DFT results

| Crystal | Space group | Method | Mixing enthalpy with respect to P3m1 In₂AsSb and P3m1 In₂PSb [meV atom⁻¹] |
|---|---|---|---|
| ordered InAs₀.₃₇₅P₀.₁₂₅Sb₀.₅ | No. 156 | DFT-PBEsol | -0.085 |